Calculated properties

Calculations on the (11-20) surface plane of PdNiIn₂Bi (space group P3m1) (slab thickness = 8.9 Å) with HSE06 hybrid DFT yield a computed band gap of 0.00 eV.

Calculations on a neutral Sc-on-In antisite defect (Sc_In) (9-fold site) in Sc₃Pd₂In₄ (space group P-6) (supercell size: 27 atoms) with mBEEF yield a density of states N(E) averaged over approximately EF ± 0.4 eV of 0.537 states/eV per atom.

With SG4, we obtain for substitutional F on the N site (F_N) (4-fold site) in SrHf₂N₃ (space group C2/m) (1-in-15 replacement) a density of states N(E) averaged over approximately EF ± 0.4 eV of 0.262 states/eV per atom.

With HSE06 hybrid DFT, we obtain for substitutional Sn on the W site (Sn_W) in WAs₂ (space group C2/m) (Sn doping level: 25%) a density of states N(E) averaged over approximately EF ± 0.4 eV of 0.244 states/eV per atom.

With HSE12s, we obtain for the (101) surface of Sc5Co4Cu (space group P4/mmm) (12.0 Å film) a work function φ of 3.29 eV.

Calculations on substitutional Hf on the Ca site (Hf_Ca) in CaZnIn₅ (space group P4/mmm) (1-in-4 replacement) with HSE06 hybrid DFT yield a substitution energy of 1.47 eV.

With r²SCAN+SOC, we obtain for Hf₄C₂AsTe (space group P-6m2) a density of states N(E) averaged over approximately EF ± 0.4 eV of 0.294 states/eV per atom.

Calculations on the (110) surface plane of Fr₂NiCl₆ (space group Fm-3m) (slab thickness = 7.3 Å) with HISS+SOC yield an EA of 5.35 eV.

Calculations on the (010) surface plane of Ca₃PdCu (space group P2₁/m) (slab thickness = 8.3 Å) with HSE12s+SOC yield a work function φ of 2.95 eV.

Calculations on the (100) surface plane of Fe₂Pt₂Ni₃ (space group C2/m) (slab thickness = 12.2 Å) with DFT (PBEsol) yield a surface energy per unit area of 2.60 J/m².

Calculations on substitutional Ru on the Fe site (Ru_Fe) in TiMnFe₂Ir₂Al₂ (space group P-4m2) (1-in-8 replacement) with DFT (PBEsol) yield a density of states N(E) averaged over approximately EF ± 0.4 eV of 0.484 states/eV per atom, a degree of spin polarisation around EF of 76.91 %, a total magnetic moment per cell of 12.03 μ_B and a largest local spin magnetic moment μ_spin of 2.764 μ_B.

With B1WC, we obtain for Te substituting for Se (next to 4 Cd) in Mg2Cd4S3Se3 (space group P3m1) (1 in 12) a computed largest gap near EF of 1.753 eV and a computed HOMO-LUMO energy gap ΔEHL of 1.753 eV.

With DFT (PBEsol), we obtain for CaPtAl₂ (space group R3m) a density of states N(E) averaged over approximately EF ± 0.2 eV of 0.408 states/eV per atom, a ⟨vF⟩ of 6.918 10⁵ m/s, a polycrystalline shear modulus in the Voigt-Reuss-Hill approximation of 42.99 GPa, a polycrystalline Young's modulus (Hill) of 107.1 GPa, a stiffness matrix element C11 of 178.4 GPa and a stiffness matrix element C12 of 68.23 GPa.

With r2SCAN meta-GGA, we obtain for SrAg2Al2 (space group P4/nmm) a unit-cell edge length a of 4.487 Å, a lattice constant c of 10.92 Å, a density ρ of 5.397 g cm⁻³, an average nearest-neighbor distance ⟨dNN⟩ of 2.799 Å and a minimum distance between any two atoms of 2.624 Å.

Calculations on a neutral monovacancy (V_I) (site 1 of 4) in I (space group C2) (supercell size: 24 atoms, reference: pure elements) with r²SCAN+D3(BJ) yield a defect formation energy of 1.33 eV.

Calculations on substitutional F on the O site (F_O) (5-fold site) in orthorhombic LaTiO₃ (F doping level: 8.33%) with r²SCAN+SOC yield a density of states N(E) averaged over approximately EF ± 0.4 eV of 0.515 states/eV per atom.

With HISS, we obtain for the (100) surface of AgCd2AlSe4 (space group I-42m) (12.0 Å film) a computed band gap of 2.17 eV.

Calculations on Sn substituting for V in BaRuV2O8 (space group P-3m1) (1 in 6) with r2SCAN meta-GGA yield a density of states N(E) averaged over approximately EF ± 0.4 eV of 0.170 states/eV per atom, a degree of spin polarisation around EF of -99.62 %, a total magnetic moment per cell of 7 μ_B and a largest local spin magnetic moment μ_spin of 1.377 μ_B.

Calculations on the (11-20) surface plane of CdZn₃Se₂Te₂ (space group P3m1) (slab thickness = 8.4 Å) with rMS-RPBEl yield an EA of 3.49 eV.

With r²SCAN+SOC, we obtain for a neutral Y vacancy (V_Y) (next to 2 As, 1 Sb and 3 Se) in Y₄SbAsSe₂ (space group P2/m) (supercell size: 32 atoms, reference: pure elements) (remark: doubtful: it includes the strain energy of another functional's geometry) a defect formation energy of 2.28 eV.

With r2SCAN meta-GGA, we obtain for a neutral Cs vacancy (V_Cs) in CsGaSe₂ (space group C2/c) (supercell size: 32 atoms) a mean radial shift ⟨Δr⟩ of the defect's first neighbours (negative if inward) of 0.018 Å and a maximum host-atom displacement of 0.290 Å.

With HSE06 hybrid DFT, we obtain for Cd substituting for Al (site 6 of 7) in InAl7P2As6 (space group Pm) (1 in 14) (remark: doubtful: it includes the strain energy of another functional's geometry) a substitution energy of 2.01 eV.

Calculations on the (001) surface plane of V₂TiO₅ (space group Cmcm) (slab thickness = 14.6 Å) with r2SCAN meta-GGA yield a surface energy per unit area of 1.19 J/m².

With HSE06 hybrid DFT, we obtain for the (0001) surface of MgCu2Zn4 (space group R-3m) (12.4 Å film) a work function φ of 3.83 eV.